Simulation summary

Crystal  Symmetry  Theory  Calculated band gap [eV]
brownmillerite Sr2In2O5  Ima2, #46  r²SCANh  2.2